When thermal ALD, film: Mo₃Si, starting surface: Mo₃Si(110), Si-terminated, pulse sequence: MoI₄, SiH₃N(CH₃)₂ (doses: 10 Pa for 2 s then 100 Pa for 10 s, with 5 s purges) is calculated with a mean-field microkinetic model on optB88-vdW//rev-vdW-DF2 (worse than guessing on published processes) (remark: this model missed its lab check; growth from the precursor alone may be false; some by-products' volatility is assumed; saturation is unsure, as dense layers rebuild the surface; self-limited growth, off the film's composition, with solid C favoured), the net Mo GPC at 100 °C is 3.8 atoms/nm² and the net Si GPC at 100 °C is 7.5 atoms/nm².

We ran DFT (r2SCAN) on Ru segregant at the coincidence interface between Rh(111) and β-Si₃N₄(0001) (one solute per 1.56 nm² of interface, lattice-matched at 25:3 surface cells with a 30° twist, mismatch strain of 2% and 2% taken up by Si₃N₄) (remark: this method missed its lab check; an idealized interface, with no sites tried inside the Si3N4; the host has moments that may be an artifact; includes a transfer of charge that parted faces wouldn't have) and found that its free-surface minus interface segregation energy per solute atom (Rice-Wang, negative = embrittling), with the solute on the Si₃N₄ fracture surface is 2.15 eV and its ΔW_sep (solute on the Si₃N₄ fracture surface) is 0.22 J/m^2.

We ran LDA on r²SCAN+rVV10 geometries on the (213̄0) 180° domain wall in wurtzite AlN (stepped IDB* (a kink each 2½ cells), propagating through movement of those kinks, under +4% c-plane biaxial strain) (remark: not checked against measurements) and found that its EDW is 239 mJ/m² and its areal energy barrier for rigid domain-wall motion by one step is 117.2 mJ/m².

We ran LC-ωPBE-D3(BJ)/SMD//B3LYP-D4 on the aqueous cleavage of the Si-Si bond of Si(OSiH3)(SiH3)(OH)-SiH3 (a cluster model of silicon with oxygen) by HF (with 3 extra explicit water molecules and 1 M etchant, via an associative route other than the lowest route identified) (remark: this method missed its lab check) and found that its effective activation Gibbs energy at 25 °C (maximum rise above the lowest preceding minimum, reactants included) is 90.9 kJ mol⁻¹.